First-principles data

With r²SCAN, we obtain for GaMo4Te4Se4 in F-43m a calculated least direct gap of 0.41 eV.